Computed values

Formula; Space group; Functional; net magnetization [μB/atom]
Ba7SiO4(BO3)3Br; P63mc; r²SCAN+rVV10; 0.00
orthorhombic ZnBeGeSiN₄; #26; HSEsol; 0.00